When Cd₅STe₄ in No. 119 is calculated with PET-OMAD-S (machine-learned potential), the ΔHf is -0.41 eV/atom.
When Ti3HfIn2 in P4/mmm is calculated with HSE06 (remark: doubtful: it includes the strain energy of another functional's geometry), the ΔHf is -0.14 eV/atom.
When Cs₂MgC₂O₆ in No. 166 is calculated with optB88-vdW (remark: doubtful: it relaxed to a cell whose proportions differ from the given one's by over 8%), the ΔHf is -2.10 eV/atom.
When BeCdSn₂Bi₄ in No. 82 is calculated with PET-OMat-S (machine-learned potential), the ΔHf is 0.17 eV/atom.
We ran LDA on V₃CoIr₂ in No. 12 and found that its ΔHf is -0.41 eV/atom.
When Y₃IrAg₂ in No. 164 is calculated with PBEsol, the ΔHf is -0.51 eV/atom.
We ran r2SCAN-L on CuBi3O6 in P2/m and found that its ΔHf is -1.15 eV/atom.
We ran MACE-MPA-0 (machine-learned potential) on CaAg₂Sn₃ in No. 191 and found that its ΔHf is -0.15 eV/atom.